Calculated properties

LiBiMgO4 (P4122) | r²SCAN+rVV10 | magnetic moment 0.00 μB/atom
ScO(NO3) (I4/m, tetragonal) | r²SCAN+rVV10 | magnetic moment 0.00 μB/atom
Hg5CdTe2S4 (C2, monoclinic) | r²SCAN+rVV10 | magnetic moment 0.00 μB/atom
Cs3K2Mg4F13 (I4/mmm, tetragonal) | r²SCAN+rVV10 | magnetic moment 0.00 μB/atom
ordered K0.25Li0.75MgVSi4O12 (P-1, triclinic) | r²SCAN | magnetic moment 0.00 μB/atom
Cu2CdIn2Se5 (Cm, monoclinic) | r²SCAN+rVV10 | magnetic moment 0.00 μB/atom
Cu3Ti3O8 (R-3m, rhombohedral) | r²SCAN (remark: the magnetic order is undecided) | magnetic moment 0.07 μB/atom
Ru3Ir2ZnSi4 (C2/m) | r²SCAN | magnetic moment 0.00 μB/atom